1. W$_2$SiGe$_3$ (010) (Amm2), 4.7 Å film: PBE surface energy 1.63 J/m2
2. tin disulfide (SnS$_2$) (I$\bar{4}$2d), (110) facet, 13.0 Å film: rVV10 (remark: doubtful: it includes the strain energy of another functional's geometry) surface energy 0.65 J/m2
3. PtIr (100) (C2/m), 18.0 Å film: PBE surface energy 1.81 J/m2
4. Pt$_3$Pd (111) (Pm$\bar{3}$m), 6.9 Å film: PBE surface energy 1.54 J/m2